Simulation summary

According to GGA-PBE, ordered Hf0.75Ti0.25S2 (P-4m2, No. 115) (same cell size and shape as Hf3ZrS8) has a m_e* of 0.23 m_0.
According to GGA-PBEsol, ordered HfSnS3.5Se0.5 (Cm, No. 8) has an average volume per atom of 23.1 Å³ per atom.
According to GGA-PBEsol, ordered CdS0.25Se0.5Te0.25 (P3m1, No. 156) (+2% (0001) biaxial strain, out-of-plane dimension fixed) has a lowest zone-centre optic mode frequency (negative when imaginary) of 27.38 cm-1.
At the LDA level, Cd1 Mn1 Se1 Te1 (Cm, No. 8) shows a maximum atom-resolved spin moment of 4.741 μ_B.
At the GGA-PBE level, tetragonal strontium disilicide (-1.5% biaxial strain parallel to (110)) shows an out-of-plane strain ε_⊥ for the (110) orientation of 0.832 %.
At the GGA-PBE level, ordered Sc0.25Ga0.5Al0.25N (Pm, No. 6) (remark: without LO-TO splitting) shows a top zone-centre optical mode of 713 cm-1.
At the GGA-PBE level, beta-trigermanium tetranitride (+3% biaxial strain parallel to (0001)) (remark: doubtful) shows a harmonic average of the effective mass of holes over crystal directions of 2.495 m_0.
According to GFN1-xTB (tight binding), S1 Se7 Sn1 W3 (P3m1, No. 156) (remark: doubtful: it relaxed to a cell whose proportions differ from the given one's by over 8%) has a N(E) within ~0.4 eV of E_F of 0.148 states/eV per atom.